Simulation summary

| Crystal | System | Theory | Remark | Result |
|---|---|---|---|---|
| bare NiSi(010), in the setting Pnma, whose b is the shortest axis | I atom (bonded to Si of the surface) of reacted HI (split into I (on Si) and H (on Si)), coverage 0.89 per nm² | PBEsol ΔSCF on r2SCAN+rVV10 geometries | its lab check passed, but had no case like this; the thin slab distorts; the surface is metastable, as it has a lower form; other products may be lower | iodine 3d5/2 electron binding energy below the Fermi level after calibration against a single experimental peak 619.24 eV |
| bare α-Al2O3(0001) | I atom (bonded to Al of the surface) of reacted TiI4 (split into I3Ti (on Al and O) and I (on Al)), coverage 0.73 per nm² | r2SCAN ΔSCF on r2SCAN+rVV10 geometries | its lab check passed, but had no case like this; other products may be lower | I 3d5/2 binding energy (referenced to the vacuum level of the adsorbate-free surface, calibrated to one measured line) 623.57 eV |
| Ir(111) with a quarter monolayer of O adsorbed at fcc hollows in a (2×2) pattern | I atom (bonded to Hf) of intact adsorbed HfI4, coverage 0.98 per nm² | r2SCAN ΔSCF on r2SCAN+rVV10 geometries | its lab check passed, but had no case like this; partly dissociated, with a bond stretched by over 18%; at best metastable, as a reacted form is lower; a bond of the surface opens | iodine 3d5/2 electron binding energy below the Fermi level after calibration against a single experimental peak 618.65 eV |
| amorphous Si3N4 with NH2 and NH surface densities of 4.3 and 4.3 nm⁻², respectively | I atom (in HfI3; bonded to Hf; one of 3 alike) of reacted HfI4 (split into HfI3 (on N) and I (on Si)), coverage 0.86 per nm² | HSE06 ΔSCF on r2SCAN+rVV10 geometries | its lab check passed, but had no case like this; one small patch, and a learned potential made the glass; the surface is metastable, as it has a lower form; other products may be lower | I 3d5/2 binding energy (referenced to the vacuum level of the adsorbate-free surface, calibrated to one measured line) 622.45 eV |